First-principles data

A neutral H vacancy in monoclinic sodium hydroxide (pure-element reservoirs, 24-atom supercell) was studied in rSCAN (remark: doubtful: it includes the strain energy of another functional's geometry), where its E_form equals 2.71 eV.
Within r2SCAN meta-GGA, a neutral H interstitial defect in Sn₂Ge₃SiN₈ (R3m) (pure-element reservoirs, 28-atom supercell) is found to have an E_form of 1.70 eV.
Within MS1, neutral Po on the Cd site in CdPo (cadmium polonide) (F4̄3m) (Cd-rich limit, 32-atom supercell) (remark: doubtful: it includes the strain energy of another functional's geometry) is found to have an E_form of 2.96 eV.
A neutral Ca interstitial in BaCaGa (P4/nmm) (24-atom cell, from the pure elements) was studied in MACE-MPA-0 (machine-learned potential), where its E_form equals 0.82 eV.
Neutral Ti on the Al site (site 1 of 3) in Sc₄TiAl₃ (P4/mmm) (pure-element reservoirs, 32-atom supercell) was studied in r2SCAN meta-GGA (remark: doubtful: it includes the strain energy of another functional's geometry), where its E_form equals 1.85 eV.
Neutral Au on the Zn site in CaAu₆Zn₆ (P6/mmm) (pure-element reservoirs, 39-atom supercell) was studied in HSE06 hybrid DFT (remark: doubtful: it includes the strain energy of another functional's geometry), where its E_form equals 0.36 eV.
Within DFT (PBEsol), a neutral Se-on-S antisite (site 2 of 4) in Zn2SSe (Cm) (32-atom cell, from the pure elements) (remark: doubtful: it relaxed to a cell whose proportions differ from the given one's by over 8%) is found to have an E_form of 0.30 eV.
A neutral F vacancy in Sr₂Cu₂SSeF₂ (P4mm) (pure-element reservoirs, 32-atom supercell) was studied in SevenNet-0+D3(BJ) (machine-learned potential), where its E_form equals 5.32 eV.